Computed values

In₅Ge, slab model of the (010) surface, about 8 Å thick by HSE06 => density of states within about 0.2 eV of the Fermi level 0.352 states/eV per atom
NbTi2Te5Se [Cm] by HSE06 => density of states within about 0.4 eV of the Fermi level 0.412 states/eV per atom
Mg₂CuAl [P4mm], Zn_Mg (next to 1 Al, 4 Cu and 8 Mg), 1 in 16 by PBEsol => substitution energy 0.05 eV
Ba₅SnGe₂ [Fmmm], Ca_Ba (14-fold site), 1 in 20 by HISS => density of states within about 0.4 eV of the Fermi level 0.215 states/eV per atom